SrCoAsO₆ [P312, #149] / DFT (PBEsol) / lowest zone-center optical phonon frequency (negative if imaginary) 122.8 1/cm
Co₃Ni₂Ag [P-6m2, #187] / PET-OMat-S (machine-learned potential) / lowest zone-center optical phonon frequency (negative if imaginary) 50.14 1/cm
SrHfP₂ [R3m, #160] / PET-MAD-S 1.6 (machine-learned potential) / lowest zone-center optical phonon frequency (negative if imaginary) 92.20 1/cm
Fe₄Pt₂Pd₃ [C2/m, #12] / EAM (force field) / lowest zone-center optical phonon frequency (negative if imaginary) 69.56 1/cm
NaLiO₂ [P6₃/mmc, #194] / DFT (PBEsol) / lowest zone-center optical phonon frequency (negative if imaginary) 94.41 1/cm
TiTaWAl [F-43m, #216] / EAM (force field) / lowest zone-center optical phonon frequency (negative if imaginary) 123.8 1/cm
HgPF₆Br [P1, #1] / rVV10 / lowest zone-center optical phonon frequency (negative if imaginary) 32.30 1/cm
Sn₃Ge₂Si [Cm, #8] / PET-OMAD-S (machine-learned potential) / lowest zone-center optical phonon frequency (negative if imaginary) 49.31 1/cm
CaTi₂N₃ [Immm, #71] / DFT (PBEsol) / lowest zone-center optical phonon frequency (negative if imaginary) 137.8 1/cm
Sr2HfSnO6 [I4/m] / SevenNet-0 (machine-learned potential) / lowest zone-center optical phonon frequency (negative if imaginary) -79.92 1/cm
PtSe₄ [P2₁/c, #14] / rVV10 / lowest zone-center optical phonon frequency (negative if imaginary) 57.96 1/cm
Au₃AgIn₅ [I-4m2, #119] / PET-OMat-S (machine-learned potential) / lowest zone-center optical phonon frequency (negative if imaginary) 32.40 1/cm